Simulation summary

compound  space group  method  result
GaCr5S8  Cm  r2SCAN meta-GGA  Curie temperature 83 K; Curie Weiss temperature -56 K; spin wave stiffness 139 meV Å²; exchange stiffness 0.65 pJ/m
Nb6Cr5Mn  Immm  r2SCAN meta-GGA  Curie temperature 418 K; magnon bandwidth 594 meV